Simulation summary

Calculations on GdAsO3 [Cm, no. 8] with HSE06 hybrid DFT yield a calculated band gap E_g of 4.23 eV.
Calculations on Li3WO4(OH) [P63mc] with r2SCAN meta-GGA yield a bulk modulus K of 39 GPa.
Calculations on LaScHfO5 [Pbam, no. 55] with r2SCAN meta-GGA yield a mean atomic volume of 13.8 Å³/atom.
With r2SCAN+U, we obtain for SrMn3O4 [P3121, no. 152] (remark: the magnetic order is undecided) a net magnetization of 0.00 Bohr magnetons per atom.